crystal	space group	system	theory	remark	smallest-magnitude principal value of the ⁶⁹Ga hyperfine tensor [MHz]	middle principal value of A(⁶⁹Ga) by magnitude [MHz]	principal value of A(⁶⁹Ga) with the greatest magnitude [MHz]
wurtzite gallium mononitride	#186	Pd incorporated on the Ga sublattice (Pd_Ga), charge 0, spin 3/2, about C3v symmetry, nucleus: Ga with 4 N at 1.93 to 1.95 Å, 3.2 Å from the atom with the most spin, mean of 3 alike	HSE06	the isotropic part lacks core polarization	-6.31	-7.97	-9.29